Calculated properties

Within r²SCAN, Hf replacing Ta (site 1 of 2) in ordered TaW$_{0.5}$Mo$_{0.5}$C$_{2}$ in P3m1 (sublattice concentration 1/8) is found to have a lattice constant a of 2.982 Å, a c lattice constant of 11.41 Å, an average distance from the impurity site to the 6 nearest atoms of 2.310 Å and a lattice volume change on a per-atom basis of 0.736 %.
Sb replacing Te (next to 1 Cd and 3 Zn) in Cd$_{3}$HgZn$_{2}$Te$_{6}$ in Pm (sublattice concentration 1/12) was studied in r²SCAN, where its lattice constant a equals 7.795 Å, its b equals 4.520 Å, its c lattice constant equals 11.17 Å, its average distance from the impurity site to the 4 nearest atoms equals 2.655 Å and its lattice volume change on a per-atom basis equals -0.340 %.